Computed values

Q: What does r²SCAN give for tetragonal Sr2Pt3CuZn4 (P-4m2, no. 115)?
A: The ε2^inter(0.5 eV) is 65, the ε2^inter(0.75 eV) is 41, the ε2^inter(1 eV) is 41, the ε2^inter(1.25 eV) is 33, the ε2^inter(1.5 eV) is 23 and the ε2^inter(2 eV) is 16.

Q: What does r²SCAN give for hexagonal Sr2Au7Zn12 (P-6, no. 174)?
A: The PDOS(EF) of strontium 4d orbitals per eV per atom of Sr is 0.48, the PDOS(EF) of gold 5d orbitals per eV per atom of Au is 0.053 and the PDOS(EF) of zinc 3d orbitals per eV per atom of Zn is 0.006.

Q: What does r²SCAN give for triclinic NaTlS2O7 (P-1, no. 2)?
A: The electron mass 19° off the [1−10] direction is 0.70 mₑ, the electron mass 19° off the [101] direction is 0.82 mₑ and the electron mass 15° off the [110] direction is 0.99 mₑ.

Q: What does r²SCAN+rVV10 give for orthorhombic NaYPaS4 (Imma, no. 74)?
A: The effective mass of electrons is 1.30 mₑ.

Task: estimate the r²SCAN+rVV10 result for tetragonal RaLa2MnS5 (I4/mcm, no. 140).
Answer: dNN(Mn–S) 2.34 Å, dNN(La–S) 2.82 Å and dNN(Ra–S) 3.45 Å

Q: What does r²SCAN give for ZrTa3V8 (P3m1)?
A: The optical absorption per unit volume of a small spherical particle in water between 400 and 700 nm is 9.5 μm²/μm³ and the optical absorption per unit volume of a small spherical particle in water between 700 and 1350 nm is 3.3 μm²/μm³.

Q: What does r²SCAN give for monoclinic La2Rh2Al3 (C2/m, no. 12)?
A: The number of 5d electrons per lanthanum atom in filled states is 2.2, the EF-referenced center of mass of the occupied La 5d partial DOS is -2.26 eV, the number of 4f electrons per lanthanum atom in filled states is 0.2, the EF-referenced center of mass of the occupied La 4f partial DOS is -1.72 eV, the number of 4d electrons per rhodium atom in filled states is 8.4 and the EF-referenced center of mass of the occupied Rh 4d partial DOS is -2.75 eV.

Q: What does r²SCAN give for monoclinic FeIr (Cm, no. 8)?
A: The dNN(Fe–Ir) is 2.55 Å.

Task: estimate the r²SCAN+rVV10 result for tetragonal Ca2Sc2Bi2As (I4/mmm, no. 139).
Answer: λ_dip (reflectance) 400 nm and reflectivity at the dip 42 %

Q: What does r²SCAN give for monoclinic HoTm2YN4 (P2/m, no. 10)?
A: The ΔHf is -2.06 eV per atom.

Task: estimate the r²SCAN+rVV10 result for orthorhombic CaInBr3 (Cmcm, no. 63).
Answer: c-axis hole effective mass 1.2 mₑ, hole eff. mass (b direction) 2.0 mₑ and hole effective mass along a 2.1 mₑ

Task: estimate the r²SCAN result for hexagonal BaPd6Ga4 (P-6m2, no. 187).
Answer: elastic constant C11 172 GPa, elastic constant C12 94.5 GPa, elastic constant C13 97.0 GPa, elastic constant C33 164 GPa and elastic constant C44 41.7 GPa

Task: estimate the r²SCAN result for orthorhombic Ba3Zn2Ga3 (Cmcm, no. 63).
Answer: atomic volume 28.7 Å³ per atom

Task: estimate the r²SCAN shifted to the HSE06 gap result for orthorhombic Li3AgH4 (Pmn2_1, no. 31).
Answer: direct absorption onset at α = 1 μm⁻¹ 3.78 eV, computed onset energy in excess of the band gap Eg 0.22 eV, direct absorption onset at α = 10 μm⁻¹ 4.38 eV, direct optical absorption coefficient α at λ = 589 nm 0.00 per μm and ideal PCE at 0.5 μm absorber thickness (direct transitions only) 0.3 %

Q: What does r²SCAN give for CuAu4Al3 (I4/mmm)?
A: The optical absorption per unit volume of a small spherical particle in water between 400 and 700 nm is 12 μm²/μm³ and the optical absorption per unit volume of a small spherical particle in water between 700 and 1350 nm is 3.1 μm²/μm³.

Q: What does r²SCAN give for La3TaPd12 (P4/mmm)?
A: The minimum Pd–Pd interatomic distance is 2.74 Å, the dNN(Ta–Pd) is 2.74 Å and the dNN(La–Pd) is 2.92 Å.

Task: estimate the r²SCAN result for Y5Rh2Pt2 (Cmce).
Answer: spectral extent of optical hyperbolicity 0.00 eV and mean interband ε″ (800–2500 nm) 42

Task: estimate the r²SCAN+U result for trigonal Rb3Ce(PO4)2 (P-3m1, no. 164).
Answer: μ_Ce 0.94 μB

Task: estimate the r²SCAN result for orthorhombic Sc2AgIn5 (Pbam, no. 55).
Answer: plasma frequency ωp 4.19 eV, root-mean-square Fermi velocity 6.36 ×10⁵ m/s, ρ0λ product 19.4 ×10⁻¹⁶ Ω m², smallest intraband plasma frequency 4.11 eV, largest principal plasma frequency 4.31 eV and product of bulk resistivity and mean free path (ρ0λ) along the optimal axis 18.1 ×10⁻¹⁶ Ω m²

Task: estimate the r²SCAN+rVV10 result for monoclinic Ag5Sc2Cl12 (C2/m, no. 12).
Answer: average Ag Bader charge 0.68 e, average Sc Bader charge 2.01 e and average Cl Bader charge -0.62 e

Q: What does r²SCAN give for cubic ZnSnF6 (zinc hexafluorostannate) (Fm-3m, no. 225)?
A: The elastic constant C11 is 195 GPa, the elastic constant C12 is 40.2 GPa and the elastic constant C44 is 19.0 GPa.

Task: estimate the r²SCAN+rVV10 result for triclinic C18H8B2N4S4 (P-1, no. 2).
Answer: ΔHf 0.14 eV per atom

Task: estimate the r²SCAN result for CrB-type strontium monogermanide (Cmcm, no. 63).
Answer: ΔHf -0.72 eV per atom

Task: estimate the r²SCAN result for trigonal MgCrTeO6 (P-31c, no. 163).
Answer: average Mg Bader charge 1.75 e, average Cr Bader charge 2.09 e, average Te Bader charge 3.42 e and average O Bader charge -1.21 e